DFT results

1. galena (lead(II) sulfide), (001) surface, 8.9 Å slab: GGA-PBEsol theoretical E_gap 0.87 eV [experimental value: bulk PbS (Fm-3m): band gap 0.41 eV (direct)]
2. tetragonal tungsten trisulfide (P4/ncc): DFT-LDA theoretical min. direct gap 0.911 eV
3. orthorhombic CuAuIn2 (Cmmm): DFT-LDA DOS near E_F (about ±0.4 eV) 0.387 states/eV per atom
4. trigonal K2Sb2Al2O7 (P-3m1), silicon on the antimony site, 1 out of 4: GGA-PBE total magnetization of the cell 1 μB, largest local spin magnetic moment μ_spin 0.087 μB